Computed values

According to LDA, Hf3TaTi2N6 (C2/m, no. 12) (remark: doubtful: it includes the strain energy of another functional's geometry) has an enthalpy of formation of -1.98 eV/atom.

At the PBEsol level, FeNiSn2 (P6/mmm, no. 191) (under 12 GPa pressure) shows an average volume per atom of 15.7 Å^3/atom.

At the PBE level, HfTi2N3 (C2/m, no. 12) (ordered, space group C2/m) shows an enthalpy of formation of -1.73 eV/atom.

At the optB88-vdW level, YScInN3 (P3m1, no. 156) (-0.8% biaxial strain parallel to (10-10)) shows a calculated electronic band gap of 1.17 eV.

At the PBE level, Ta2Mo3Co3 (Amm2) (at 3 GPa) shows an average volume per atom of 14.3 Å^3/atom.

At the PBE level, NaLi2Bi3S6 (C2/m, no. 12) (+1.5% biaxial strain parallel to (010)) shows an average volume per atom of 23.2 Å^3/atom.

At the PBE level, Ti3Mo3C2N4 (P-3m1, no. 164) ([11-20], [1-100] shear strain component = +3.6%) shows a near-Fermi-level density of states (DOS, window half-width ≈ 0.4 eV) of 0.460 states/eV per atom.

At the PBEsol+D3(BJ) level, Cd4HgS5 (P3m1) (-0.8% uniaxial strain along [0001]) shows a calculated smallest direct gap of 0.749 eV.